SnZrTe₄, ultrathin sheet, +3% biaxial strain in its plane by PBE+rVV10L → work function 5.47 eV
CoVS₂Br₂, ultrathin sheet, +2.25% biaxial strain in its plane by DFT (LDA) (remark: doubtful) → work function 5.24 eV
TaWS₂Se₂, ultrathin sheet, +1% biaxial strain in its plane by DFT-PBE (remark: doubtful) → work function 5.71 eV
FeI2, sheet by DFT-PBE → work function 4.98 eV
TaRe₂S₅Se, ultrathin sheet, -1.2% uniaxial strain in its plane, at right angles to a shortest lattice vector by DFT-PBE (remark: doubtful) → work function 4.50 eV
Ga2PBr, sheet by DFT-PBE (remark: doubtful) → work function 5.51 eV
ReSSe, ultrathin sheet by DFT-PBEsol → work function 4.27 eV
MoReS₃Se, ultrathin sheet, -1% biaxial strain in its plane by DFT-PBEsol (remark: doubtful) → work function 4.27 eV
Sn₄S₄Te₃Se, ultrathin sheet, +2% biaxial strain in its plane by DFT-PBEsol (remark: doubtful) → work function 5.67 eV
TaS₂, ultrathin sheet by DFT (r2SCAN) → work function 5.13 eV
HfSnSe4, sheet by vdW-DF2 → work function 6.10 eV
PbSnSe₃, ultrathin sheet, -1.2% uniaxial strain in its plane, at right angles to a shortest lattice vector by DFT-PBE (remark: doubtful) → work function 5.73 eV
WMoTe₄, ultrathin sheet by DFT-PBEsol → work function 4.45 eV
HfMoSe₂Te₂, ultrathin sheet by DFT (r2SCAN) (remark: doubtful) → work function 4.62 eV
WTe₂, ultrathin sheet by hybrid DFT (HSE06) (remark: doubtful: this k-mesh is coarse for a metal) → work function 4.58 eV
MnTe, ultrathin sheet by DFT-PBE (remark: doubtful) → work function 4.22 eV
TaSeS, ultrathin sheet by DFT (r2SCAN) (remark: doubtful) → work function 5.70 eV
WReS4, sheet by MS2 → work function 4.44 eV
TiSSe, ultrathin sheet, +1.5% uniaxial strain in its plane, at right angles to a shortest lattice vector by DFT (r2SCAN) → work function 5.50 eV
Ti3Se5S, sheet by revPBE → work function 5.30 eV
NbCoTe₂, ultrathin sheet, -1% biaxial strain in its plane by DFT-PBEsol → work function 4.37 eV
C, sheet, +4.8% biaxial strain in its plane by hybrid DFT (HSE06) (remark: doubtful) → work function 4.68 eV
VAsBr, ultrathin sheet, on the lattice of TaAsBr by DFT-PBEsol (remark: doubtful) → work function 4.23 eV
Y2C2IBr, sheet by DFT (r2SCAN) (remark: doubtful) → work function 4.54 eV